transition-state theory on PBE0-D3(BJ) run on the gas-phase reaction Bi(NHMe)3 → BiH(NHMe)2 + HN=CH2 (remark: not checked against measurements) finished: log10 of the high-pressure-limit unimolecular rate constant k∞ in s⁻¹ at 200 °C = -6.0, log10 of the high-pressure-limit unimolecular rate constant k∞ in s⁻¹ at 300 °C = -2.7, log10 of the high-pressure-limit unimolecular rate constant k∞ in s⁻¹ at 400 °C = -0.3
HSE06 + Boltzmann transport with a constant mean free path run on IrIn3 in Pnma, r2SCAN-optimized geometry with lattice parameters c < a < b (remark: not checked against measurements) finished: orbital MR (B ⊥ I, Bλ = 100 T nm, three-axis average) = 3.2 %, orbital MR (B ⊥ I, Bλ = 1000 T nm, three-axis average) = 76 %, ordinary (orbital) longitudinal magnetoresistance averaged over three axes at a field–mean-free-path product of 100 T nm = 2.2 %, ordinary (orbital) longitudinal magnetoresistance averaged over three axes at a field–mean-free-path product of 1000 T nm = 38 %
BEEF-vdW on rescaled rev-vdW-DF2 geometries run on Cu_Si defect 2.1 Å beneath the Sc-terminated (010) surface of ScSi, axes c < a < b (remark: the same calculation in rev-vdW-DF2 missed its lab check on pure metals; run without spin, though it may be magnetic) finished: E_f(Cu_Si) with respect to solid Cu and Si = 1.08 eV
ωB97M-V/SMD//B3LYP-D4 run on hydrolytic cleavage of the gallium–phosphorus bond of the GaP model compound GaCl2(H2O)-PH2 by H2O in an aqueous medium, hydrolysis in pure water, 3 additional explicit water molecules (remark: this method missed its lab check; the metal has fewer neighbors than in many solids, so may react far more easily than its film; the metal may hold too few waters; ωB97M-V's barriers on metals are below measured ones) finished: Δ‡G at 25 °C (greatest increase from the reactants or any preceding local minimum) = 63.8 kJ mol⁻¹, log10 of the Eyring rate constant per bond (s⁻¹) in pure water at 25 °C = 1.6